the N-terminated rock-salt TaN(111) / L12 Al3Sc(111) junction (listed from the bottom up, matched at 13:4 surface cells, strained by up to 1.6%, each crystal's close-packed rows turned from the last one's by 14°) was studied in r2SCAN meta-GGA (remark: an idealized interface; a lower structure may exist), where its interlayer spacing (between the lower TaN and the upper Al3Sc) equals 1.51 Å, its d$_{min}$(N–Al) between the lower TaN and the upper Al$_{3}$Sc equals 1.87 Å, its d$_{min}$(N–Sc) between the lower TaN and the upper Al$_{3}$Sc equals 2.12 Å, its d$_{min}$(Ta–Al) between the lower TaN and the upper Al$_{3}$Sc equals 2.86 Å and its d$_{min}$(Ta–Sc) between the lower TaN and the upper Al$_{3}$Sc equals 2.98 Å.

the CsCl-type RuAl(110) / 4 atomic planes of Mo2N (fcc metal with ordered N in half of its octahedral holes)(001) / CsCl-type RuAl(110) junction (listed from the bottom up, matched at 7:5:7 surface cells, strained by up to 1.2%, each crystal's close-packed rows turned from the last one's by 9° then 9°) was studied in r2SCAN meta-GGA (remark: an idealized interface), where its interlayer separation d (Mo$_{2}$N/upper RuAl) equals 2.28 Å, its shortest N-Al distance across the top Mo$_{2}$N/RuAl interface equals 3.36 Å, its shortest N-Ru distance across the top Mo$_{2}$N/RuAl interface equals 2.13 Å, its shortest Mo-Al distance across the top Mo$_{2}$N/RuAl interface equals 2.55 Å and its shortest Mo-Ru distance across the top Mo$_{2}$N/RuAl interface equals 2.28 Å.

the bcc Mo(110) / Al3-terminated C15 Al2Ca(111) junction (listed from the bottom up, matched at 12:3 surface cells, strained by up to 2.6%, close-packed rows parallel) was studied in r2SCAN meta-GGA (remark: an idealized interface), where its vertical spacing between the top Mo plane and the bottom Al$_{2}$Ca plane equals 2.15 Å, its minimum Mo–Al distance across the lower Mo/upper Al$_{2}$Ca interface equals 2.61 Å and its minimum Mo–Ca distance across the lower Mo/upper Al$_{2}$Ca interface equals 3.75 Å.

the bcc Mo(110) / 7 atomic planes of bcc W(110) / bcc Mo(110) junction (listed from the bottom up, strained by up to 0.4%, close-packed rows parallel) was studied in r2SCAN meta-GGA (remark: an idealized interface), where its interplanar spacing across the interface between W and the upper Mo equals 2.24 Å and its smallest W–Mo nearest-neighbour separation across the upper W/Mo interface equals 2.74 Å.

the fcc Cu(111) / AlAu2-terminated P21/m AuAl(101) junction (listed from the bottom up, matched at 11:2 surface cells, strained by up to 2.1%, each crystal's close-packed rows turned from the last one's by 7°) was studied in r2SCAN meta-GGA (remark: an idealized interface), where its vertical spacing between the top Cu plane and the bottom AuAl plane equals 2.25 Å, its minimum Cu–Al distance across the lower Cu/upper AuAl interface equals 2.43 Å and its minimum Cu–Au distance across the lower Cu/upper AuAl interface equals 2.55 Å.

Within r2SCAN meta-GGA, the hcp Ru(0001) / 6 atomic planes of Ta-terminated anti-CdI2-type Ta2N(0001) / hcp Ru(0001) junction (listed from the bottom up, matched at 9:7:9 surface cells, strained by up to 0.2%, each crystal's close-packed rows turned from the last one's by 19° then 19°) (remark: an idealized interface) is found to have an interlayer distance from the Ta$_{2}$N to the overlying Ru of 2.25 Å, a d$_{min}$(N-Ru) between the Ta$_{2}$N and the top Ru of 3.57 Å and a d$_{min}$(Ta-Ru) between the Ta$_{2}$N and the top Ru of 2.47 Å.

Within r2SCAN meta-GGA, the bcc-Ta(110)/fcc-Cu(111) heterostructure (listed from the bottom up, matched at 10:14 surface cells, strained by up to 1.6%, each crystal's close-packed rows turned from the last one's by 9°) (remark: an idealized interface) is found to have an interlayer distance between the lower Ta and the upper Cu of 2.32 Å and a shortest Ta–Cu bond length at the Ta(bottom)/Cu(top) interface of 2.53 Å.

Within r2SCAN meta-GGA, the fcc Rh(111) / Mo-terminated A15 Mo3Si(001) junction (listed from the bottom up, matched at 15:4 surface cells, strained by up to 1.4%, each crystal's close-packed rows turned from the last one's by 14°) (remark: an idealized interface) is found to have a vertical spacing between the top Rh plane and the bottom Mo$_{3}$Si plane of 0.08 Å, a minimum Rh–Si distance across the lower Rh/upper Mo$_{3}$Si interface of 2.29 Å and a minimum Rh–Mo distance across the lower Rh/upper Mo$_{3}$Si interface of 2.48 Å.

Within r2SCAN meta-GGA, the bcc W(110) / 4 atomic planes of rock-salt TiN(001) / bcc W(110) junction (listed from the bottom up, matched at 15:12:15 surface cells, strained by up to 2.2%, each crystal's close-packed rows turned from the last one's by 8° then 8°) (remark: an idealized interface) is found to have a d$_{int}$ (lower W to TiN) of 2.09 Å, a minimum W-N distance at the interface between the lower W and the TiN of 2.10 Å and a minimum W-Ti distance at the interface between the lower W and the TiN of 2.65 Å.

the fcc Cu(111) / 3 atomic planes of Ta-terminated rock-salt TaN(111) / hcp Ru(0001) junction (listed from the bottom up, matched at 13:9:12 surface cells, strained by up to 1.4%, each crystal's close-packed rows turned from the last one's by 14° then 30°) was studied in r2SCAN meta-GGA (remark: an idealized interface), where its interlayer distance from the TaN to the overlying Ru equals 2.23 Å, its d$_{min}$(N-Ru) between the TaN and the top Ru equals 3.57 Å and its d$_{min}$(Ta-Ru) between the TaN and the top Ru equals 2.46 Å.

fcc-Rh(111)/rs-TiC(001)/fcc-Rh(111) with a 4-atomic-layer TiC film (listed from the bottom up, matched at 15:10:15 surface cells, strained by up to 1.4%, each crystal's close-packed rows turned from the last one's by 4° then 4°, the two leads twinned) was studied in r2SCAN meta-GGA (remark: an idealized interface), where its d$_{int}$ (lower Rh to TiC) equals 2.15 Å, its minimum Rh-C distance at the interface between the lower Rh and the TiC equals 2.08 Å and its minimum Rh-Ti distance at the interface between the lower Rh and the TiC equals 2.49 Å.

the Cu(111) (A1)/LaSi$_{2}$(100) (ThSi$_{2}$ prototype) heterojunction (listed from the bottom up, matched at 22:2 surface cells, strained by up to 2.5%, each crystal's close-packed rows turned from the last one's by 12°) was studied in r2SCAN meta-GGA (remark: an idealized interface), where its vertical spacing between the top Cu plane and the bottom LaSi$_{2}$ plane equals 2.27 Å, its minimum Cu–Si distance across the lower Cu/upper LaSi$_{2}$ interface equals 2.30 Å and its minimum Cu–La distance across the lower Cu/upper LaSi$_{2}$ interface equals 2.77 Å.